When TaWPt6 in P-6m2 is calculated with vdW-DF, the formation energy is -0.44 eV/atom. When body-centered cubic sulfur(VI) fluoride (P = 2 GPa) is calculated with PBEsol+D3(BJ) (remark: without LO-TO splitting), the highest-frequency Γ mode without LO–TO splitting is 873 cm^-1.